Simulation summary

compound	case	method	remark	per-cell infrared absorption intensity for light polarized normal to the surface [km/mol]
adsorbate-free Si(001)-(2x1)	band of the symmetric B-H stretch of BH2 bonded to two Ge (one mode per cell) at the reacting site after the step BH3(g) → BH2* + H* (at the two atoms of one dimer (bare Ge and bare Ge)), supercell cross-section 2.4 nm²	GGA-PBEsol	not checked against measurements; the product may have lower forms	12